Calculated properties

clean Ru(0001), tricarbonyl(trimethylenemethane)ruthenium adsorbed on a full inhibitor layer of butylsilane (bound by SiH3(nBu) → SiC4H10* + H2; 6.3 per nm²), less one molecule per cell,, 1.57 nm² cell by rev-vdW-DF2//r²SCAN+rVV10 (remark: not checked against measurements; the reference layer relaxed to a lower form) => molecular ΔE_ads (negative for binding) -0.37 eV
clean Cu(111), tricarbonyl(1,3-cyclohexadiene)ruthenium adsorbed on a full inhibitor layer of acetic acid (bound by AcOH → C2H3O2* + ½ H2; 6.7 per nm²), less one molecule per cell,, 1.48 nm² cell by optB88-vdW//r²SCAN+rVV10 (remark: not checked against measurements) => molecular ΔE_ads (negative for binding) -0.79 eV